With r2SCAN meta-GGA, we obtain for monoclinic LaInO$_3$ in P2$_1$/m, no. 11 an In quadrupolar coupling constant C$_Q$ (absolute value) of 285 MHz and a position of the highest-frequency peak in the indium NQR spectrum of 46.1 MHz.

With r2SCAN meta-GGA, we obtain for Nb4Ni2N in Fd-3m a N quadrupolar coupling constant C$_Q$ (absolute value) of 0.138 MHz and a position of the highest-frequency peak in the nitrogen NQR spectrum of 0.104 MHz.